First-principles data

According to r2SCAN+rVV10, bis(ethylcyclopentadienyl)ruthenium adsorbed on bare Rh(111) surface (0.99 nm² supercell) (remark: crowded by its periodic images; r2SCAN+rVV10's magnetism here may be an artefact; the adsorbed molecule has a nearly broken bond) has a d(Ru_ads–Rh_surf), shortest of 2.50 Å, a d(C_ads–Rh_surf), shortest of 2.08 Å, a percentage elongation of the most stretched Ru-C bond of the adsorbate of 100 % and a Bader net charge of the adsorbate of -0.05 e.